DFT results

formula & space group & method & density of states within about 0.2 eV of the Fermi level [states/eV per atom] \\
\hline
Pd6CuAl2 & Fmmm & BLYP & 0.321 \\